| Formula | Space group | Functional | Result |
|---|---|---|---|
| tetragonal In2TeS2 | I41md, no. 109 | r2SCAN with spin-orbit coupling | relative weight of the Rashba component in the r2SCAN conduction-band-edge spin texture 100 %; r²SCAN single-axis weight of the spin polarisation at the bottom of the conduction band 50 %; overall single-axis fraction of the CBM spin texture (r2SCAN) 50 %; valley splitting energy at the top of the valence band with the r2SCAN meta-GGA 0.000 meV |
| ferroelectric strontium bismuth tantalate | - | r2SCAN with spin-orbit coupling | relative weight of the Rashba component in the r2SCAN conduction-band-edge spin texture 48 %; r²SCAN single-axis weight of the spin polarisation at the bottom of the conduction band 100 %; overall single-axis fraction of the CBM spin texture (r2SCAN) 100 %; valley splitting energy at the top of the valence band with the r2SCAN meta-GGA 0.000 meV |
| hexagonal La2I3Cl3 | P-6, no. 174 | r2SCAN with spin-orbit coupling | relative weight of the Rashba component in the r2SCAN conduction-band-edge spin texture 0.00 %; valley splitting energy at the top of the valence band with the r2SCAN meta-GGA 0.000 meV |
| monoclinic Bi2Te3O9 | P21/c, no. 14 | r2SCAN with spin-orbit coupling | relative weight of the Rashba component in the r2SCAN conduction-band-edge spin texture 0.00 %; valley splitting energy at the top of the valence band with the r2SCAN meta-GGA 0.000 meV |